L10 PtFe [P4/mmm, #123], neutral hydrogen in an interstitial position, 32-atom cell by PBEsol (remark: not the ground state) → mean density of states in a window of roughly ±0.4 eV centred on E<sub>F</sub> 1.165 states/eV per atom, total spin moment m<sub>s</sub> of the cell 0.007 μB